At the RPBE ΔSCF on r2SCAN+rVV10 geometries level, a surface Ru atom (bonded to 9 Ru, and to Cl of the adsorbate; level with the adsorbate-free surface's top heavy atom; one of 5 alike) beside the adsorbed product of the step SiCl4 → SiCl3* + Cl* on clean Ru(0001) surface (adsorbed at a surface density of 0.99 × 10¹⁴ per cm²) (remark: its lab check passed, but had no case like this; the product may have lower forms) shows a Ru 3d5/2 core-level binding energy (CLBE, Fermi-level reference, aligned to one measured peak) of 279.74 eV and an E_B(Ru 3d5/2) − E_B(substrate Ru 3d5/2) of -0.25 eV.